[TASK] an O vacancy near the interface of HfO2/SiO2 on Si0.75Ge0.25(001) strained to Si, 2.5 Å into the amorphous SiO2 from interface 1, the upper (001) face of Si0.75Ge0.25 against SiO2, at a site bonded to 2 Si (remark: one site in one model; one charge is only metastable; the same calculation in HSE06 missed its lab check): transition level above valence band of Si0.75Ge0.25 (+2/+1) = -0.55 eV, transition level above valence band of Si0.75Ge0.25 (+2/0) = -1.78 eV, transition level above valence band of Si0.75Ge0.25 (+1/0) = -3.01 eV
[DFT (r2SCAN)] vacant O site near the interface of SiO2 on the (110) surface of Si0.75Ge0.25 strained to Si, interface 2, depth 3.4 Å into a-SiO2, 2 silicon neighbors (remark: one site in one model; one charge is only metastable; the carrier is trapped on other atoms nearby; its rebonding leaves an atom further out short of a bond; the same calculation in HSE06 missed its lab check): transition level above valence band of Si0.75Ge0.25 (+2/+1) = -0.02 eV, transition level above valence band of Si0.75Ge0.25 (+1/0) = -1.23 eV